Calculated properties

Task: estimate the vdW-DF2 result for the (10-10) surface of ZrRhGa in P-62m (18.7 Å film) (remark: doubtful: it includes the strain energy of another functional's geometry).
Answer: surface energy 1.45 J/m²

Q: What does r2SCAN+rVV10 give for the AlGa₂BAs₄(0 1 0) surface in Cm, #8 (5.7 Å thick)?
A: The surface energy is 0.91 J/m².